Computed values

compound & space group & system & theory & remark & E_surf [J/m²] \\
\hline
RuNiGe2 & P21 & (001) surface, 14.2 Å film & optB86b-vdW & doubtful: it includes the strain energy of another functional's geometry & 2.13 \\
Pt2Si3 & P63/mmc & (0001) surface, 6.0 Å film & LDA & doubtful: it includes the strain energy of another functional's geometry & 1.41 \\